Computed values

| crystal | symmetry | case | theory | result |
|---|---|---|---|---|
| tetragonal ZrIr2Li | P4/mmm | - | DFT (PBEsol) | in-plane ρ_0 × λ (⊥ c) 8.374 10⁻¹⁶ Ω m²; c-axis resistivity scaling figure of merit (ρ_0λ) 17.73 10⁻¹⁶ Ω m²; Poisson's ratio (Hill) 0.334; longitudinal sound speed in the polycrystalline material 4.571 km s⁻¹; polycrystalline shear wave velocity 2.282 km s⁻¹; Debye characteristic temperature from elastic data 310.0 K |
| trigonal Mo2Ge | P-3m1 | - | DFT (r2SCAN) | in-plane ρ_0 × λ (⊥ c) 6.869 10⁻¹⁶ Ω m²; c-axis resistivity scaling figure of merit (ρ_0λ) 5.467 10⁻¹⁶ Ω m² |
| bcc Ta | - | (111) in-plane biaxial strain of -1% | r2SCAN+SOC | in-plane ρ_0 × λ (⊥ c) 4.333 10⁻¹⁶ Ω m²; c-axis resistivity scaling figure of merit (ρ_0λ) 4.276 10⁻¹⁶ Ω m²; E_strained − E_unstrained 3.621 meV atom⁻¹; direction-averaged in-plane stress σ_ip (positive for tension) -3.120 GPa |
| tetragonal Ti2MoNi | P4/mmm | - | DFT (r2SCAN) | in-plane ρ_0 × λ (⊥ c) 7.762 10⁻¹⁶ Ω m²; c-axis resistivity scaling figure of merit (ρ_0λ) 15.25 10⁻¹⁶ Ω m² |
| tetragonal Ca2LaSc | P4mm | - | DFT (PBEsol) | in-plane ρ_0 × λ (⊥ c) 35.12 10⁻¹⁶ Ω m²; c-axis resistivity scaling figure of merit (ρ_0λ) 40.66 10⁻¹⁶ Ω m²; Poisson's ratio (Hill) 0.268; longitudinal sound speed in the polycrystalline material 3.697 km s⁻¹; polycrystalline shear wave velocity 2.082 km s⁻¹; Debye characteristic temperature from elastic data 212.3 K |
| tetragonal SrTi2Pt2 | I4/mmm | - | DFT (PBEsol) | in-plane ρ_0 × λ (⊥ c) 14.39 10⁻¹⁶ Ω m²; c-axis resistivity scaling figure of merit (ρ_0λ) 26.46 10⁻¹⁶ Ω m²; Poisson's ratio (Hill) 0.326; longitudinal sound speed in the polycrystalline material 4.317 km s⁻¹; polycrystalline shear wave velocity 2.194 km s⁻¹; Debye characteristic temperature from elastic data 267.8 K |
| rhombohedral BaLiCuSi | R3m | - | DFT (r2SCAN) | in-plane ρ_0 × λ (⊥ c) 21.23 10⁻¹⁶ Ω m²; c-axis resistivity scaling figure of merit (ρ_0λ) 43.81 10⁻¹⁶ Ω m² |
| cubic NiSi2 | Fm-3m | (111) in-plane biaxial strain of +3.6% | DFT (LDA) | in-plane ρ_0 × λ (⊥ c) 10.33 10⁻¹⁶ Ω m²; c-axis resistivity scaling figure of merit (ρ_0λ) 13.52 10⁻¹⁶ Ω m²; E_strained − E_unstrained 28.47 meV atom⁻¹; direction-averaged in-plane stress σ_ip (positive for tension) 9.836 GPa |
| La2Cu | R-3m | - | DFT (PBEsol) | in-plane ρ_0 × λ (⊥ c) 13.06 10⁻¹⁶ Ω m²; c-axis resistivity scaling figure of merit (ρ_0λ) 9.026 10⁻¹⁶ Ω m² |
| alpha-Ti | - | - | DFT (r2SCAN) | in-plane ρ_0 × λ (⊥ c) 13.04 10⁻¹⁶ Ω m²; c-axis resistivity scaling figure of merit (ρ_0λ) 10.59 10⁻¹⁶ Ω m² |
| tetragonal Hf2ZrCu | P4/mmm | - | DFT (r2SCAN) | in-plane ρ_0 × λ (⊥ c) 15.35 10⁻¹⁶ Ω m²; c-axis resistivity scaling figure of merit (ρ_0λ) 39.38 10⁻¹⁶ Ω m² |
| tetragonal SrMgZn | P4/nmm | - | DFT (PBEsol) | in-plane ρ_0 × λ (⊥ c) 10.36 10⁻¹⁶ Ω m²; c-axis resistivity scaling figure of merit (ρ_0λ) 48.01 10⁻¹⁶ Ω m²; Poisson's ratio (Hill) 0.279; longitudinal sound speed in the polycrystalline material 3.803 km s⁻¹; polycrystalline shear wave velocity 2.106 km s⁻¹; Debye characteristic temperature from elastic data 232.2 K |
| tetragonal HfZn2Ge | P4/mmm | - | DFT (r2SCAN) | in-plane ρ_0 × λ (⊥ c) 10.23 10⁻¹⁶ Ω m²; c-axis resistivity scaling figure of merit (ρ_0λ) 12.26 10⁻¹⁶ Ω m² |
| Au2AgAl | P4/mmm | - | DFT (PBEsol) | in-plane ρ_0 × λ (⊥ c) 9.580 10⁻¹⁶ Ω m²; c-axis resistivity scaling figure of merit (ρ_0λ) 12.24 10⁻¹⁶ Ω m²; Poisson's ratio (Hill) 0.402 |
| tetragonal AuCu2Zn | I4/mmm | - | DFT (r2SCAN) | in-plane ρ_0 × λ (⊥ c) 8.044 10⁻¹⁶ Ω m²; c-axis resistivity scaling figure of merit (ρ_0λ) 7.271 10⁻¹⁶ Ω m² |
| Ca2PdCuP2 | P-6m2 | - | DFT (PBEsol) | in-plane ρ_0 × λ (⊥ c) 16.84 10⁻¹⁶ Ω m²; c-axis resistivity scaling figure of merit (ρ_0λ) 714.8 10⁻¹⁶ Ω m²; Poisson's ratio (Hill) 0.293; longitudinal sound speed in the polycrystalline material 5.494 km s⁻¹; polycrystalline shear wave velocity 2.973 km s⁻¹; Debye characteristic temperature from elastic data 372.0 K |